r²SCAN ΔSCF on r²SCAN+rVV10 geometries predicts that a surface Co atom (bonded to 9 Co, and to O of the adsorbate; 0.1 Å above the adsorbate-free surface's top heavy atom; one of 3 alike) beside reacted N2O (split into N2 (on Co) and O (on Co)) on clean Co(0001) (at a coverage of 1.19/nm²) (remark: its calibration, in a metal, may not carry over; other products may be lower; about the mean of a spin-split line) has a Co 2p3/2 core-level binding energy (CLBE, Fermi-level reference, aligned to one measured peak) of 778.45 eV.
RPBE ΔSCF on r²SCAN+rVV10 geometries predicts that a surface Co atom (bonded to 7 Si, and to O of the adsorbate; 0.6 Å below the adsorbate-free surface's top heavy atom) beside reacted H2O2 (split into OH (on Si) and OH (on Co and Si)) on clean CoSi2(111) surface with Si–Co–Si trilayer termination (at a coverage of 0.91/nm²) (remark: its lab check passed, but had no case like this; its calibration, in a metal, may not carry over; other products may be lower) has a Co 2p3/2 core-level binding energy (CLBE, Fermi-level reference, aligned to one measured peak) of 778.29 eV.